Simulation summary

amorphous Ga-Zn oxide (Ga:Zn = 1:1), O atom (bonded to 1 Ga and 3 Zn; 3.63 Å from the defect) at interstitial H (charge +1; as a hydroxyl; nearest metals Ga at 2.4 Å, Zn at 2.4 Å, Ga at 2.7 Å, Ga at 2.7 Å and Zn at 2.9 Å) by LAK on r²SCAN geometries (remark: such values missed their lab check; a learned potential made the glass; includes a lasting rearrangement of the glass) => quadrupole coupling C_Q of ¹⁷O 2.92 MHz
amorphous Ga-Zn-O with Ga:Zn = 2:1, O atom (bonded to 2 Ga and 1 Zn; 2.45 Å from the defect) at an O vacancy with one H 2.0 Å away (charge -1; as H on metal; the missing O was bonded to 2 Ga and 2 Zn; the metals nearest to the vacant site are Ga at 1.5 Å, Zn at 1.6 Å, Ga at 2.0 Å, Zn at 2.7 Å and Zn at 2.8 Å) by LAK on r²SCAN geometries (remark: such values missed their lab check; a learned potential made the glass; metals trap two of the electrons) => quadrupole coupling C_Q of ¹⁷O 4.81 MHz
amorphous 1:4:1 indium-gallium-zinc oxide, O atom (bonded to 1 In and 2 Ga; 2.43 Å from the defect) at an O vacancy (charge +2; the missing O was bonded to 3 Ga; nearest metals Ga at 1.6 Å, Ga at 2.3 Å, Ga at 3.0 Å, Ga at 3.2 Å and Ga at 3.3 Å) by LAK on r²SCAN geometries (remark: such values missed their lab check; a learned potential made the glass; includes a lasting rearrangement of the glass; the sign means little, as η is near 1) => quadrupole coupling C_Q of ¹⁷O -5.76 MHz
amorphous In-Ga-Zn oxide (In:Ga:Zn = 1:2:1), O atom (bonded to 2 Ga and 1 Zn; 2.45 Å from the defect) at an O vacancy holding two H (charge 0; as two H on metals; the missing O was bonded to 2 Ga and 1 Zn; nearest metals Zn at 1.7 Å, Ga at 1.9 Å, Ga at 2.1 Å, Ga at 3.1 Å and Zn at 3.3 Å) by HSE06 on r²SCAN geometries (remark: such values missed their lab check; a learned potential made the glass) => quadrupole coupling C_Q of ¹⁷O -5.07 MHz